According to HSEsol, rhombohedral Sc$_{3}$InN$_{4}$ in R-3m has a calculated E$_{g}$ of 1.66 eV.

At the GW (G0W0 from PBE) level, trigonal BaAlSiH in P3m1 (+3% biaxial strain in the (10-10) plane) (remark: doubtful: the step to a band edge, which was taken from another method's bands, may not hold here) shows a calculated E$_{g}$ of 1.01 eV.

According to rev-vdW-DF2, ZnSnO3 in P2/c has a calculated E$_{g}$ of 0.00 eV. Experimentally, ZnSnO3 (phase not stated) has a band gap of 3.5 eV (1e+20 carriers per cm³).

According to B3LYP, cubic LaSnAlTiO$_{6}$ in F-43m has a calculated E$_{g}$ of 3.51 eV.